{"formula": "Bi2Te2S", "case": "sheet, uniaxially strained by +3.6% along a shortest lattice vector", "xc": "RPBE+D3", "E_vac − E_VBM [eV]": 5.5}
{"formula": "potassium fluoride (KF)", "case": "sheet", "xc": "r²SCAN", "E_vac − E_VBM [eV]": 6.3}